a Si dangling bond (backed by three C) with added OH near the interface of SiO2 on the polar faces of 4H-SiC (model 2), 0.8 Å into the 4H-SiC from interface 1, the Si face, (0001), of 4H-SiC against SiO2 by HSE06 (remark: one site in one model; the site was built around H, so may be tight; a lower structure may be missing; its depth differs with its charge; not checked against measurements) → passivation reaction energy (negative if exothermic) exchanging atoms with O2 molecules and H2 molecules (Fermi level at mid-gap of 4H-SiC) -4.14 eV, reaction energy for defect + H2O → passivated defect + 1/2 H2 (negative if exothermic), Fermi level at midgap of 4H-SiC -1.53 eV
N vacancy complexed with OH near the Si3N4-Si(001) interface, 0.1 Å from interface 1 on the Si side by r²SCAN (remark: one site in one model; the passivant doesn't stay bonded at the defect; not checked against measurements) → passivation ΔE referenced to molecular O2 and H2, midgap Fermi level of Si, negative if exothermic -6.40 eV, passivation energy with H2O, releasing 1/2 H2 (negative if exothermic, Fermi level at Si midgap) -3.92 eV
Ge dangling bond (backed by three O) with added OH near the interface of GeO2 on Ge(001), depth in a-GeO2 = 3.6 Å, relative to interface 2 by HSE06 (remark: one site in one model; a nearby site is lower; a lower state of another sort isn't counted; the site was built around H, so may be tight; a lower structure may be missing; not checked against measurements) → passivation ΔE referenced to molecular O2 and H2, midgap Fermi level of Ge, negative if exothermic -3.90 eV, passivation energy with H2O, releasing 1/2 H2 (negative if exothermic, Fermi level at Ge midgap) -1.29 eV
Ga dangling bond (backed by three N) with added OH near the interface of HfO2 on GaN(0001), HfO2/GaN interface 1, gallium-polar (0001) orientation of the GaN, 0.7 Å into the GaN by HSE06 (remark: one site in one model; the site was built around H, so may be tight; a lower structure may be missing; the passivant also bonds to other atoms; its depth differs with its charge; not checked against measurements) → ΔE_pass vs. O2 and H2 molecules, Fermi level at the GaN midgap (exothermic < 0) -3.13 eV, defect passivation reaction energy from H2O evolving 1/2 H2, exothermic negative, E_F at midgap of GaN -0.52 eV